{"compound": "GeHfSe3", "space_group": "Pnma", "method": "r2SCAN+rVV10", "bulk modulus [GPa]": 26}
{"compound": "B2Ir5MnY2", "space_group": "P4/mbm", "system": "elements: metals", "method": "r2SCAN", "energy of the cheapest swap of two unlike atoms [eV]": 1.63}
{"compound": "MnO4Sn(011)", "space_group": "P2_1/c", "method": "r2SCAN+rVV10", "semilocal ionisation energy [eV]": 7.74, "semilocal electron affinity [eV]": 6.21}
{"compound": "Li6Mg4Se2Si2SrTe2", "space_group": "R-3m", "method": "r2SCAN", "shear modulus [GPa]": 30, "Young's modulus [GPa]": 73}